DFT results

## a shorted capacitor of tetragonal (P42/nmc) Hf0.5Zr0.5O2 (100) between Ru(0001) electrodes, 8 cation planes thick, ordered alloy, clamped to the polar phase's lattice, pseudocubic indices, fourfold axis in the plane along the polar phase's long axis, hcp Ru strained to fit the film, abrupt single-domain model, planes counted from an interface, mean of both sides
r2SCAN+rVV10 results
remark: not checked against measurements; the electrode is strained by up to 5.9%
average Bader charge of the cations in cation plane 1: 2.48 e
average Bader charge of the cations in cation plane 2: 2.67 e
average Bader charge of the cations in cation plane 3: 2.67 e
average Bader charge of the cations in cation plane 4: 2.67 e

## MFM capacitor at 0 V (ferroelectric: Pca21 Hf0.5Zr0.5O2 (111), both electrodes: Ir (111)), 6 cation planes thick, ordered alloy, fcc Ir strained to fit the film, abrupt single-domain model, polarization counted from cubic fluorite, with 1/2 O removed for each outermost cation at its top interface, polarized away from the top interface, planes counted from the interface that the polarization points away from
r2SCAN+rVV10 results
remark: not checked against measurements
average Bader charge of the cations in cation plane 1: 2.47 e
average Bader charge of the cations in cation plane 2: 2.67 e
average Bader charge of the cations in cation plane 3: 2.67 e
average Bader charge of the cations in cation plane 4: 2.67 e
average Bader charge of the cations in cation plane 5: 2.67 e
average Bader charge of the cations in cation plane 6: 2.55 e

## a shorted capacitor of wurtzite Al0.67Sc0.33N (0001) between Ti-ended TiN(111) electrodes, 8 cation planes thick, ordered alloy with zigzag chains of the rarer cation, rock-salt TiN strained to fit the film, abrupt single-domain model, polarized from bottom to top, with one added N atom in the layer of cation plane 5 from the bottom, one per 55 Å², neutral cell, planes counted from the interface that the polarization points away from
r2SCAN+rVV10 results
remark: not checked against measurements; the electrode is strained by up to 5.6%
average Bader charge of the cations in cation plane 1: 2.15 e
average Bader charge of the cations in cation plane 2: 2.23 e
average Bader charge of the cations in cation plane 3: 2.23 e
average Bader charge of the cations in cation plane 4: 2.23 e
average Bader charge of the cations in cation plane 5: 2.23 e
average Bader charge of the cations in cation plane 6: 2.23 e

## a shorted capacitor of polar (Pca21) Hf0.5Zr0.5O2 (001) between Ti-ended TiN(111) electrodes, 8 cation planes thick, ordered alloy, rock-salt TiN strained to fit the film, abrupt single-domain model, polarization counted from cubic fluorite, polarized from bottom to top, with one added O atom between cation planes 7 and 8 from the bottom, one per 79 Å², neutral cell, planes counted from the interface that the polarization points away from
r2SCAN+rVV10 results
remark: not checked against measurements; the added atom left the layer that it was put in; the film became distorted at an interface
average Bader charge of the cations in cation plane 1: 2.19 e
average Bader charge of the cations in cation plane 2: 2.67 e
average Bader charge of the cations in cation plane 3: 2.67 e
average Bader charge of the cations in cation plane 4: 2.67 e
average Bader charge of the cations in cation plane 5: 2.67 e
average Bader charge of the cations in cation plane 6: 2.66 e

## short-circuited Pt(001)/PbTiO3(001)/Pt(001) capacitor with a tetragonal P4mm film, 17 cation planes thick, ending in TiO2, fcc Pt strained to fit the film, abrupt single-domain model, with Al in place of all the outermost cations at its top interface, polarized toward the top interface, reached by spontaneous reversal from the opposite polarity, planes counted from the interface that the polarization points away from
r2SCAN+rVV10 results
remark: not checked against measurements
average Bader charge of the cations in cation plane 1: 2.23 e
average Bader charge of the cations in cation plane 2: 1.44 e
average Bader charge of the cations in cation plane 3: 2.30 e
average Bader charge of the cations in cation plane 4: 1.43 e
average Bader charge of the cations in cation plane 5: 2.30 e
average Bader charge of the cations in cation plane 6: 1.43 e

## a shorted capacitor of polar (Pca21) Hf0.5Zr0.5O2 (001) on Ti-ended TiN(111) and under Au(111), 8 cation planes thick, ordered alloy, rock-salt TiN and fcc Au strained to fit the film, abrupt single-domain model, polarization counted from cubic fluorite, polarized away from the top interface, planes counted from the interface that the polarization points away from
r2SCAN+rVV10 results
remark: not checked against measurements; the film became distorted at an interface
average Bader charge of the cations in cation plane 1: 2.60 e
average Bader charge of the cations in cation plane 2: 2.67 e
average Bader charge of the cations in cation plane 3: 2.68 e
average Bader charge of the cations in cation plane 4: 2.68 e
average Bader charge of the cations in cation plane 5: 2.68 e
average Bader charge of the cations in cation plane 6: 2.66 e

## a shorted capacitor of tetragonal (P4mm) BaTiO3 (001) between O-ended RuO2(110) electrodes, 11 cation planes thick, ending in TiO2, rutile RuO2 strained to fit the film, abrupt single-domain model, polarity named as it started, planes counted from the interface that the polarization points away from
r2SCAN+rVV10 results
remark: not checked against measurements; the film didn't stay uniform, so its phase and any polarization are only the starting ones
average Bader charge of the cations in cation plane 1: 2.24 e
average Bader charge of the cations in cation plane 2: 1.56 e
average Bader charge of the cations in cation plane 3: 2.27 e
average Bader charge of the cations in cation plane 4: 1.56 e
average Bader charge of the cations in cation plane 5: 2.28 e
average Bader charge of the cations in cation plane 6: 1.56 e

## short-circuited Au(001)/PbZr0.5Ti0.5O3(001)/Au(001) capacitor with a tetragonal P4mm film, 16 cation planes thick, ending in (Zr,Ti)O2 below and PbO above, ordered alloy, fcc Au strained to fit the film, abrupt single-domain model, polarized away from the top interface, planes counted from the interface that the polarization points away from
r2SCAN+rVV10 results
remark: not checked against measurements
average Bader charge of the cations in cation plane 1: 1.41 e
average Bader charge of the cations in cation plane 2: 2.46 e
average Bader charge of the cations in cation plane 3: 1.41 e
average Bader charge of the cations in cation plane 4: 2.47 e
average Bader charge of the cations in cation plane 5: 1.41 e
average Bader charge of the cations in cation plane 6: 2.47 e

## a shorted capacitor of tetragonal (P4mm) PbTiO3 (001) between Cr(001) electrodes, 16 cation planes thick, ending in TiO2 below and PbO above, bcc Cr strained to fit the film, abrupt single-domain model, polarized away from the top interface, planes counted from the interface that the polarization points away from
r2SCAN+rVV10 results
remark: not checked against measurements
average Bader charge of the cations in cation plane 1: 1.28 e
average Bader charge of the cations in cation plane 2: 2.25 e
average Bader charge of the cations in cation plane 3: 1.42 e
average Bader charge of the cations in cation plane 4: 2.27 e
average Bader charge of the cations in cation plane 5: 1.42 e
average Bader charge of the cations in cation plane 6: 2.28 e

## wurtzite-type AlN(0001) capacitor with O-terminated RuO2(101) electrodes at zero bias, 8 cation planes thick, rutile RuO2 strained to fit the film, single domain, polarized from bottom to top, with one N vacancy in the outermost layer at the bottom interface, one per 50 Å², neutral cell, planes counted from the interface that the polarization points away from
r2SCAN+rVV10 results
remark: not checked against measurements; an electrode reconstructed; the defect may be spread over several sites
average Bader charge of the cations in cation plane 1: 2.42 e
average Bader charge of the cations in cation plane 2: 2.40 e
average Bader charge of the cations in cation plane 3: 2.40 e
average Bader charge of the cations in cation plane 4: 2.40 e
average Bader charge of the cations in cation plane 5: 2.40 e
average Bader charge of the cations in cation plane 6: 2.40 e

## (001)-oriented polar orthorhombic Hf0.5Zr0.5O2 (space group Pca2_1) between short-circuited tantalum-terminated TaN(111) electrodes, 8 cation planes thick, ordered alloy, rock-salt TaN strained to fit the film, abrupt single-domain model, polarization counted from cubic fluorite, with 1/2 O added for each outermost cation at its top interface, polarized away from the top interface, planes counted from the interface that the polarization points away from
r2SCAN+rVV10 results
remark: not checked against measurements; an electrode reconstructed
average Bader charge of the cations in cation plane 1: 2.48 e
average Bader charge of the cations in cation plane 2: 2.66 e
average Bader charge of the cations in cation plane 3: 2.67 e
average Bader charge of the cations in cation plane 4: 2.67 e
average Bader charge of the cations in cation plane 5: 2.67 e
average Bader charge of the cations in cation plane 6: 2.67 e

## a shorted capacitor of wurtzite Ga0.67Sc0.33N (0001) between Ir(111) electrodes, 8 cation planes thick, ordered alloy with zigzag chains of the rarer cation, fcc Ir strained to fit the film, abrupt single-domain model, planes counted from the interface that the polarization points away from
r2SCAN+rVV10 results
remark: not checked against measurements
average Bader charge of the cations in cation plane 1: 1.67 e
average Bader charge of the cations in cation plane 2: 1.69 e
average Bader charge of the cations in cation plane 3: 1.69 e
average Bader charge of the cations in cation plane 4: 1.69 e
average Bader charge of the cations in cation plane 5: 1.70 e
average Bader charge of the cations in cation plane 6: 1.69 e